compound & symmetry & system & method & remark & result \\
\hline
SrAg$_{2}$Al$_{2}$ & P4/nmm, no. 129 & - & BEEF-vdW & - & density of states within about 0.4 eV of the Fermi energy 0.535 states/eV per atom \\
Na3BrI2 & I4/mmm & (110) surface, 6.3 Å film & HSE06 & - & electron affinity χ 1.95 eV \\
Ru$_{2}$Co$_{3}$ & - & (001) thin film, parent-cubic {110} orientation, thickness of about 13 Å, with replacement of the outermost ruthenium by copper & HSE06 & doubtful & work function φ 4.15 eV \\
Cs$_{2}$RbIn$_{9}$ & I$\bar{4}$m2, no. 119 & - & HSE06 & doubtful: it includes the strain energy of another functional's geometry & ΔE$_{f}$ -0.20 eV atom⁻¹ \\
(100) MgLaRhSi$_{2}$ surface & I$\bar{4}$m2, no. 119 & 8.2-Å-thick slab & HISS & - & density of states within about 0.2 eV of the Fermi energy 0.486 states/eV per atom \\
PdAu$_{2}$In & P4/mmm, no. 123 & $\mathrm{Hg_{Au}}$ center, site fraction 1/16 & r2SCAN & - & density of states within about 0.4 eV of the Fermi energy 0.388 states/eV per atom \\
Fe$_{2}$Co$_{2}$Ge & - & (0001) thin film, film thickness ~12 Å, plane indexed on the ordered lattice, Mn replacing the outermost Fe atoms & HSE06 & - & total magnetic moment per atom 1.99 μB/atom \\
La$_{2}$Pt$_{6}$PdB & R$\bar{3}$m, no. 166 & $\mathrm{Y_{La}}$ center, site fraction 1/8 & HSE06 & - & density of states within about 0.4 eV of the Fermi energy 0.426 states/eV per atom \\